ordered Ga0.2Al0.8P (space group R3m, no. 160)
functional: r²SCAN
orientationally averaged effective hole mass (harmonic average): 0.341 mₑ

GeTiO4 (space group F-43m, no. 216), cell parameters taken from GeSiO4
functional: LDA
effective mass of electrons: 3.27 mₑ